Simulation summary

1. a-InGaZnO₄ at a low density of 5.24 g/cm³, O atom (neighbours Zn at 2.01 Å (which has 4 O), Zn at 2.01 Å (4 O), In at 2.15 Å (6 O), In at 2.24 Å (6 O); 2.38 Å from the defect) at an O vacancy (charge +2; the missing O was bonded to 2 In and 1 Zn; nearest metals In at 2.0 Å, In at 2.1 Å, Zn at 2.3 Å, Ga at 3.1 Å and Zn at 3.2 Å): r²SCAN (remark: such values missed their lab check; a learned potential made the glass; includes a lasting rearrangement of the glass) ¹⁷O QCC (C_Q) -2.26 MHz, electric field gradient asymmetry parameter 0.65